DFT results

compound, space group, case, theory, remark, result
tetragonal NbSiSe, "P4/nmm, no. 129", "two-dimensional crystal, 1-layer", PBEsol+DMFT, -, largest lasting moment of a d shell in the paramagnet 0.060 μB; largest instantaneous moment of a d shell 1.702 μB; mass enhancement of the quasiparticles 1.089
monoclinic Sc5SiS5, "C2/m, no. 12", "neutral vacancy on the scandium sublattice (site 3 of 3), relative to the pure elements, supercell of 44 atoms", PET-OMAD-S (machine-learned potential), -, formation energy 4.43 eV
Os2B3, P63/mmc, "(10-10) surface, 7.6 Å film", DFT-HSE06, -, calculated band gap 0.00 eV
rhombohedral Nb2Zn3Ga, "R-3m, no. 166", "scandium atom occupying a niobium lattice site, 1 out of 8", DFT-PBEsol, -, substitution energy -0.23 eV
(110)-oriented orthorhombic Nb2W2Mo surface, "Fmm2, no. 42", 9.1 Å slab, DFT-r2SCAN, -, surface energy 3.14 J/m2
cubic HfCo2, "Fd-3m, no. 227", "nickel atom occupying a cobalt lattice site, 1 out of 16", DFT-PBEsol, doubtful, net spin moment of the cell 4.851 μB
B4PAs2Sb, Pmm2, "neutral P interstitial, 64-atom cell", DFT-PBEsol, "doubtful: the moment doesn't fit the electron count, so bands are partly filled on this k-mesh", net spin moment of the cell 0.569 μB; largest spin moment on one atom 0.047 μB
NiIn3, P42/mnm, -, DFT-r2SCAN, -, density 7.914 g/cm³; mean distance to the nearest neighbour 2.618 Å; lattice constant a 6.845 Å; lattice constant c 7.221 Å; mean distance from Ni to its 9 nearest neighbours 2.706 Å